First-principles data

## hexagonal Ir<sub>2</sub>Si<sub>3</sub> (space group No. 194)
r2SCAN meta-GGA results
theoretical band gap including spin-orbit coupling: 0.00 eV

## tetragonal DyMn<sub>2</sub>Ge<sub>2</sub> (space group No. 139)
r2SCAN meta-GGA results
remark: metallic, and in good metals electrons carry most of the heat
B/G ratio: 1.68
longitudinal sound velocity: 4.48 km/s
shear wave velocity: 2.58 km/s
average sound velocity: 2.87 km/s
T<sub>Debye</sub>: 326 K
minimum lattice thermal conductivity κ<sub>min</sub>: 0.78 W/(m K)